Simulation summary

La4Ba3O9 (No. 146) by BEEF-vdW (remark: doubtful) -> hole eff. mass (directional harmonic avg.) 2.325 m0
CaMgCd2Se4 (No. 10) by WC -> hole eff. mass (directional harmonic avg.) 0.440 m0
GaCsPH (No. 156) by DFT (PBEsol) -> hole eff. mass (directional harmonic avg.) 0.493 m0, G_VRH 25.02 GPa, VRH Young's modulus 61.67 GPa, elastic stiffness c11 90.49 GPa, elastic stiffness c12 23.60 GPa
BeCd3TeS3 (R3m) by PBEsol+D3 (remark: doubtful) -> hole eff. mass (directional harmonic avg.) 0.427 m0
TiZr2Ca3N6 (No. 12) by r2SCAN meta-GGA -> hole eff. mass (directional harmonic avg.) 0.400 m0
Mg2ZrO4 (Pbam) by DFT (PBEsol) -> hole eff. mass (directional harmonic avg.) 0.894 m0, G_VRH 77.49 GPa, VRH Young's modulus 196.5 GPa, ν_H 0.268, longitudinal sound velocity v_l (polycrystalline) 7.593 km s⁻¹
Zn3CaO4 (No. 115) by r2SCAN meta-GGA -> hole eff. mass (directional harmonic avg.) 1.804 m0
Mg3PBrI2 (No. 6) by rMGGAC (remark: doubtful) -> hole eff. mass (directional harmonic avg.) 0.761 m0
ZrHfMg2N4 (No. 10) by AM05 -> hole eff. mass (directional harmonic avg.) 0.467 m0
Pt2Rb3CsH4 (No. 38) by r2SCAN meta-GGA (remark: doubtful) -> hole eff. mass (directional harmonic avg.) 0.994 m0
ThLi2Br6 (No. 162) by optB88-vdW (remark: doubtful) -> hole eff. mass (directional harmonic avg.) 1.213 m0
Cu2AlGaO4 (P-3m1), 1 + 1 superlattice by DFT (PBEsol) (remark: doubtful: two programs disagree under PBEsol) -> hole eff. mass (directional harmonic avg.) 3.927 m0
InLiLaNaCl6 (No. 146) by HSE06 hybrid DFT -> hole eff. mass (directional harmonic avg.) 3.671 m0, elastic stiffness c11 15.54 GPa, elastic stiffness c12 18.29 GPa, elastic stiffness c13 11.06 GPa, elastic stiffness c33 25.91 GPa, elastic stiffness c44 4.91 GPa
AuSbO4 (No. 15) by DFT (PBEsol) (remark: doubtful) -> hole eff. mass (directional harmonic avg.) 4.048 m0
Pb3MgS2Se2 (No. 166) by r2SCAN meta-GGA -> hole eff. mass (directional harmonic avg.) 0.214 m0
Zn2CdMgO4 (No. 25) by rVV10 (remark: doubtful) -> hole eff. mass (directional harmonic avg.) 0.502 m0